- In4TeSe2S, sheet: DFT (r2SCAN) alloy formation energy referenced to the corresponding In4Se3S and In4Te3S sheets 1.155 meV per atom
- ordered InTe0.625Se0.125S0.25, 2D sheet: DFT (r2SCAN) alloy formation energy referenced to the corresponding In4Se3S and In4Te3S sheets -0.138 meV per atom
- ordered InTe0.375Se0.375S0.25, 2D sheet: hybrid DFT (HSE06) alloy formation energy referenced to the corresponding In4Se3S and In4Te3S sheets 0.284 meV per atom